crystal & space group & case & theory & atomic volume [A^3/atom] \\
\hline
Ba2NbSnO6 & P4/mmm & +1.6% biaxial strain in the (110) plane & PET-OMat-S (machine-learned potential) & 15.2 \\
ZnSn₂Se₃ & No. 139 & - & rev-vdW-DF2 & 25.2 \\